formula  system  method  remark  net spin moment (charge state +1) [μB]  length of the Al atom's shortest bond, to O (charge state +1) [Å]  intrinsic atomic orbital (IAO) charge of the Al atom (charge state +1) [e]
Al on Hf's site near the interface of monoclinic HfO2(001) on amorphous SiO2  0.6 Å into the monoclinic HfO2 from interface 2, at a site bonded to 7 O  HSE06  one site in one model  0.00  1.725  1.32